First-principles data

## N vacancy near the interface of SiO2 on the polar faces of Al0.25Ga0.75N, 5.9 Å into Al0.25Ga0.75N from interface 2, N-polarity (000-1) face of Al0.25Ga0.75N touching SiO2, 2 bonds to Al and 2 to Ga
TASK results
remark: one site in one model; not converged with the cell's size; an unsure charge correction; the same calculation in HSE06 missed its lab check
effective correlation energy U (negative for negative-U behavior), charge state +2: 0.13 eV
effective correlation energy U (negative for negative-U behavior), charge state +1: 2.03 eV

## Si on C's site near the interface of nitrided SiO2 on the polar faces of 4H-SiC, 3.1 Å into the 4H-SiC from interface 2, the C face, (000-1), of 4H-SiC against nitrided SiO2, at a site bonded to 4 Si
HISS results
remark: one site in one model; includes a wider rearrangement of the stack; not converged with the cell's size; a broken-symmetry spin state; the same calculation in HSE06 missed its lab check
effective correlation energy U (negative for negative-U behavior), charge state +3: 0.11 eV
effective correlation energy U (negative for negative-U behavior), charge state +2: -0.27 eV